Computed values

A copper atom occupying a palladium lattice site (CuPd) in Sn$_{4}$Pd$_{2}$Sb [R$\bar{3}$m] (1 out of 8) was studied in DFT-LDA, where its density of states within about 0.4 eV of the Fermi level equals 0.463 states/eV per atom.

A neutral palladium vacancy (VPd) (site 1 of 2) in Pd$_{6}$YCa [P$\bar{6}$m2] (calculated in a cell of 24 atoms) was studied in SCAN+rVV10, where its density of states within about 0.4 eV of the Fermi level equals 0.646 states/eV per atom.

Pt6Ge3Si [C2/m] was studied in optB88-vdW, where its density of states within about 0.4 eV of the Fermi level equals 0.362 states/eV per atom.

Within HISS, a magnesium atom occupying an aluminum lattice site (MgAl) in purple plague (Al$_{2}$Au) [Fm$\bar{3}$m] (dopant: Mg, 12.5%) (remark: doubtful) is found to have a density of states within about 0.4 eV of the Fermi level of 0.324 states/eV per atom.